Simulation summary

With r²SCAN+rVV10, we obtain for the copper gold telluride CuAuTe2 (C2/m, monoclinic) a gold electric field gradient (Vzz) of -34.2 ×10²¹ V/m² and a ηQ(Au) of 0.05.
Calculations on the 193Ir Mössbauer resonance in rubidium copper iridium chloride Rb2CuIrCl6 (P-3m1, trigonal) with r²SCAN+rVV10 yield a nuclear quadrupole splitting of Ir of 0.28 mm/s, an iridium electric field gradient (Vzz) of 1.79 ×10²¹ V/m² and a ηQ(Ir) of 0.00.
With r2SCAN meta-GGA, we obtain for the Sc-Ir-In compound ScIrIn5 (P4/mmm, tetragonal) an iridium electric field gradient (Vzz) of 5.88 ×10²¹ V/m² and a ηQ(Ir) of 0.00.
Calculations on YIr2(111) on top of SiS2(100) with r²SCAN+rVV10 (remark: this method failed a lab check: work of separation) yield an ideal work of separation of 1.27 J/m².
Calculations on Ba6MgIn (I4/mmm) with r2SCAN meta-GGA yield a magnesium electric field gradient (Vzz) of -0.65 ×10²¹ V/m², a ηQ(Mg) of 0.00, a Mg quadrupolar coupling magnitude of 3.15 MHz, a highest Mg NQR frequency of 0.944 MHz, an indium electric field gradient (Vzz) of -0.71 ×10²¹ V/m² and a ηQ(In) of 0.00.
Calculations on a BiBrTe/BiTeBr heterobilayer with r²SCAN+rVV10 with HSE06 band edges yield a CBM of BiBrTe relative to BiTeBr of 1.036 eV.
With r2SCAN meta-GGA, we obtain for the Ca-Pt-Cu compound Ca4PtCu (C2/c, monoclinic) a platinum electric field gradient (Vzz) of -13.0 ×10²¹ V/m² and a ηQ(Pt) of 0.57.
Calculations on the copper zinc iridium oxide CuZn2IrO6 (P21/c, monoclinic) with r²SCAN+U yield an iridium electric field gradient (Vzz) of 22.5 ×10²¹ V/m², a ηQ(Ir) of 0.30, an Ir quadrupolar coupling magnitude of 443 MHz and a highest Ir NQR frequency of 225 MHz.
Calculations on the barium copper phosphide BaCuP (P63/mmc, hexagonal) with HSE06 + SOC yield a Seebeck coefficient at zero doping and T = 300 K of 9 μV K⁻¹.
Calculations on a gold-on-gallium substitution (Au_Ga) in zinc-blende gallium(III) arsenide with HSE06 hybrid DFT (remark: further charges may be stable) yield a charge-state transition level (0/-) referenced to the VBM of 0.42 eV, a charge-state transition level (0/-) under the CBM of 0.93 eV, a charge-state transition level (-/2-) referenced to the VBM of 0.87 eV and a charge-state transition level (-/2-) under the CBM of 0.48 eV. As measured, GaAs (F-43m) has a defect level above the valence band of 0.397 eV (for Au, acceptor, substitutional, DLTS) and a defect level above the valence band of 0.4 eV (for Au, acceptor, Hall effect).
With r2SCAN meta-GGA, we obtain for the 197Au Mössbauer resonance in Y-Ag-Au compound Y2AgAu (P4/mmm, tetragonal) a nuclear quadrupole splitting of Au of 0.58 mm/s, a gold electric field gradient (Vzz) of 5.48 ×10²¹ V/m² and a ηQ(Au) of 0.00.
Calculations on HfPdAu (C2/m) with r2SCAN meta-GGA yield an Au quadrupolar coupling magnitude of 246 MHz and a highest Au NQR frequency of 124 MHz.